Calculated properties

When a neutral Cu vacancy in Cu2SiTe3 (Cc) is calculated with r²SCAN+rVV10, the ΔM$_{tot}$ per vacancy is 0.00 μ_B.

When a neutral N vacancy in InGa7N8 (F-43m) is calculated with DFT-r2SCAN (remark: unsure), the ΔM$_{tot}$ per vacancy is 0.00 μ_B.

When a neutral Sb vacancy in double perovskite ScCa$_{2}$SbO$_{6}$ is calculated with r²SCAN+rVV10, the ΔM$_{tot}$ per vacancy is 1 μ_B.

We ran DFT-r2SCAN on a neutral Fe vacancy in Ni$_{3}$Fe$_{5}$ (Cmmm) and found that its ΔM$_{tot}$ per vacancy is -2.23 μ_B.